Computed values

harmonic transition-state theory on r2SCAN+rVV10//rev-vdW-DF2 predicts that the elementary step CH₂CCH* → CH₂CC* + H* on the N-terminated (101̄1) surface of ε-phase TaN (remark: the same calculation in rev-vdW-DF2 missed its lab check on barriers) has a log₁₀ of the forward rate constant kf (s⁻¹) at 200 °C of 1.9, a log₁₀ of the forward rate constant kf (s⁻¹) at 300 °C of 3.9, a log₁₀ of the forward rate constant kf (s⁻¹) at 400 °C of 5.3 and a log10 of the backward rate constant in site⁻¹ s⁻¹ at 300 °C and unit coverages of 3.9.
DFT (LDA) gives w-GaN:Sc with Sc at 41.7% of cation sites, filling adjacent (0001) cation layers successively (stress-free, Ga28Sc20N48 cell, lowest unconstrained path found for polarization reversal in 48 formula units) (remark: not checked against measurements) a polarization switching barrier of 71.7 meV per formula unit.
r2SCAN ΔSCF predicts that an In atom (neighbours O at 2.04, 2.05, 2.14 and 2.18 Å; nearest metal Ga at 3.06 Å; 3.31 Å from the defect) at an O vacancy (charge +2; the missing O was bonded to 2 In and 1 Ga; nearest metals Ga at 2.4 Å, In at 2.6 Å, Ga at 3.2 Å, In at 3.3 Å and Zn at 3.4 Å) in a-In–Ga–Zn–O with cation ratio In:Ga:Zn = 3:1:2 (remark: not checked against measurements; a learned potential made the glass; without the cell's charged background, about 0.2 eV higher per unit of positive charge) has a ΔEB(In 3d) with respect to the pristine-film In average of 0.53 eV.
ωB97M-V//ωB97X-D3(BJ) gives gaseous SiH3(NH2) (name: aminosilane) a ΔE_relax (cation, neutral geometry → cation geometry) of -0.48 eV.